r²SCAN predicts that Ga replacing Al (3-fold site) in Ba₃Al₅ intermetallic (P6₃/mmc) (substitution level 1/20) has a lattice parameter a of 6.014 Å, a cell parameter along the c axis of 14.90 Å, a mean distance between the dopant and its 3 nearest neighbours of 2.701 Å and a change in average atomic volume of -0.479 %. HSE06 gives barium lanthanum niobium oxide (Ba₂LaNbO₆) (C2/m) a lattice parameter a of 10.49 Å, a cell parameter along the b axis of 6.075 Å, a cell parameter along the c axis of 6.142 Å, a mass per unit volume of 6.246 g/cc, an average nearest-neighbor distance ⟨dNN⟩ of 2.172 Å and a mean bond length at the Ba site for 5-fold coordination of 2.773 Å. r²SCAN predicts that cesium molybdenum bromide (Cs₂MoBr₆) (Fm3̄m) has a lattice parameter a of 10.81 Å. Experimentally, Cs2MoBr6 (Fm-3m) has a = 10.7 Å (cubic). r²SCAN predicts that S substituting for P in Pd5CdP (P4/mmm) (1 in 4) has a lattice parameter a of 3.942 Å, a cell parameter along the c axis of 6.991 Å, a mean distance between the dopant and its 8 nearest neighbours of 2.440 Å and a change in average atomic volume of 0.287 %. GGA-PBEsol gives manganese cobalt gallium silicide (Mn₄Co₈GaSi₃) (R3̄m) a lattice parameter a of 3.943 Å and a cell parameter along the c axis of 38.65 Å. r²SCAN predicts that Sn replacing Al in Nb₄Al₃ intermetallic (Cmmm) (substitution level 1/12) has a lattice parameter a of 5.202 Å, a cell parameter along the b axis of 9.047 Å, a cell parameter along the c axis of 5.042 Å, a mean distance between the dopant and its 12 nearest neighbours of 2.876 Å and a change in average atomic volume of 1.206 %. r²SCAN gives Zn₂In₃ intermetallic (P4/mbm) a lattice parameter a of 7.156 Å, a cell parameter along the c axis of 4.261 Å, a mass per unit volume of 7.233 g/cc, an average nearest-neighbor distance ⟨dNN⟩ of 2.751 Å and a minimum interatomic distance of 2.517 Å. r²SCAN gives platinum silver selenide (Pt₂AgSe₄) (P2/m) a lattice parameter a of 6.570 Å, a cell parameter along the b axis of 7.503 Å and a cell parameter along the c axis of 7.138 Å.